| Compound | Symmetry | Case | Functional | Average outward movement of the atoms coordinating the defect site [Å] | Largest atomic shift in the host crystal [Å] |
|---|---|---|---|---|---|
| triclinic Al₂Ga₅As₂Sb₅ | P1, No. 1 | As_Sb⁰ (site 2 of 5), 28 atoms per supercell | r2SCAN | -0.140 | 0.171 |
| ScAl4N5 | I-4m2 | neutral Al vacancy (site 1 of 2), 50-atom cell | HSE06 | 0.335 | 0.367 |
| triclinic BiSb₅Se₆Te₃ | P1, No. 1 | V_Te⁰ (next to 1 Bi and 5 Sb), 30 atoms per supercell | r²SCAN+D3(BJ) | -0.130 | 0.565 |
| Rh3Ni | I4/mmm | neutral Rh-on-Ni antisite, 32-atom cell | r2SCAN | 0.017 | 0.024 |